r2SCAN+rVV10 on r2SCAN geometries gives one impact of a neutral 5 eV F atom on bare (100) face of Si with tilted dimers in p(2×2) periodicity (incidence along the surface normal, lateral distance 1.79 Å to an Si atom at the top and 0.84 Å to an Si atom 1.4 Å below the top, slab temperature 0 K) (remark: not checked against measurements; one trajectory, not a mean; too near zero to tell its sign) a long-term energy change, relaxed F-bearing slab and sputtered species at rest, relative to the intact slab plus the free F projectile of -0.73 eV. RPBE on r2SCAN geometries predicts that one impact of a neutral 35 eV Ar atom on GaN(0001) with three Cl for every four top Ga atoms (at normal incidence, aiming point 0.1 Å from the highest-lying atom (Cl), impact line 0.13 Å from Cl 2.1 Å higher than the top and 0.40 Å from Ga at the top, slab temperature 0 K) (remark: not checked against measurements; one trajectory, not a mean; too near zero to tell its sign) has a ΔE from the pre-impact slab and free projectile to the relaxed slab and everything that left it, at rest of -0.04 eV. r2SCAN+rVV10 on r2SCAN geometries predicts that one impact of a neutral 25 eV Ar atom on (0001) face of β-Si$_3$N$_4$ carrying 6.0 NH$_2$ and 6.0 NH groups per nm², with 5.3 HCl per nm² added (θ = 0°, impact point 0.1 Å from the uppermost Si atom, impact parameters 1.22 Å and 0.33 Å to two H atoms at +4.1 Å and +3.1 Å relative to the top, T$_s$ = 0 K) (remark: not checked against measurements; a longer run might end differently; an atom too slow to escape was removed all the same; one trajectory, not a mean) has a ΔE from the pre-impact slab and free projectile to the relaxed slab and everything that left it, at rest of 5.97 eV. RPBE on r2SCAN geometries predicts that one impact of a neutral 25 eV Ar atom on α-quartz SiO$_2$(0001) slab carrying 9.7 geminal silanols per nm², onto which 2.8 HCl per nm² were placed (θ = 0°, impact point 0.1 Å from the uppermost Si atom, impact parameters 1.83 Å and 1.46 Å to two H atoms at +1.2 Å and +0.7 Å relative to the top, T$_s$ = 0 K) (remark: not checked against measurements; a longer run might end differently; one trajectory, not a mean) has a ΔE from the pre-impact slab and free projectile to the relaxed slab and everything that left it, at rest of 3.67 eV. RPBE on r2SCAN geometries predicts that one impact of a neutral 25 eV Ar atom on amorphous Al$_2$O$_3$ bearing F, in a rearranged configuration (impinging along the normal, aimed 0.1 Å from the highest Al, with the line 0.84 Å from an F atom 1.3 Å over the top and 0.10 Å from an Al atom in the top level, surface at 0 K) (remark: not checked against measurements; one trajectory, not a mean; a learned potential made the glass) has a ΔE from the pre-impact slab and free projectile to the relaxed slab and everything that left it, at rest of 1.15 eV. r2SCAN predicts that one impact of a neutral 50 eV Ar atom on Mo(110), with half a layer of O in threefold hollows (2×1) (incident along the normal, aimed at a point 0.1 Å from the highest atom, which is O, on a line that passes 0.10 Å from O 1.1 Å above the top and 1.65 Å from Mo at the top, slab at 0 K) (remark: not checked against measurements; one trajectory, not a mean) has a ΔE from the pre-impact slab and free projectile to the relaxed slab and everything that left it, at rest of 4.06 eV. r2SCAN+rVV10 on r2SCAN geometries gives one impact of a neutral 5 eV O atom on clean TiN(100) surface (0 K slab, normal-incidence trajectory whose line lies 1.08 Å from N at the top and 1.12 Å from Ti 0.2 Å under the top) (remark: not checked against measurements; one trajectory, not a mean) a long-term energy change, relaxed O-bearing slab and sputtered species at rest, relative to the intact slab plus the free O projectile of -6.05 eV. r2SCAN+rVV10 on r2SCAN geometries gives one impact of a neutral 25 eV Xe atom on Cl/Si$_{0.5}$Ge$_{0.5}$(100)-(2×1) at a coverage of 1 Cl per dimer atom (impinging along the normal, aimed 0.1 Å from the highest Si, with the line 0.64 Å from an Cl atom 1.9 Å over the top and 0.10 Å from an Si atom in the top level, surface at 0 K) (remark: not checked against measurements; one trajectory, not a mean) a ΔE from the pre-impact slab and free projectile to the relaxed slab and everything that left it, at rest of 5.72 eV. r2SCAN+rVV10 on r2SCAN geometries gives one impact of a neutral 50 eV Ar atom on chlorinated monoclinic HfO$_2$($\bar{1}$11) (2.3 terminal Cl nm⁻², 6.9 bridging Cl nm⁻²) (incident along the surface normal, on a trajectory passing 0.48 Å from the Cl atom 1.1 Å above the top and 1.72 Å from the Hf atom 0.6 Å below the top, substrate at 0 K) (remark: not checked against measurements; one trajectory, not a mean) a ΔE from the pre-impact slab and free projectile to the relaxed slab and everything that left it, at rest of 2.28 eV.